Simulation summary

CoNi2Si3Ge3 (Imm2) was studied in DFT-LDA (remark: doubtful: it includes the strain energy of another functional's geometry), where its energy of mixing ΔE_mix (reference states: CoNi2Si6 and CoNi2Ge6, both in space group Immm) equals 39.84 meV/atom.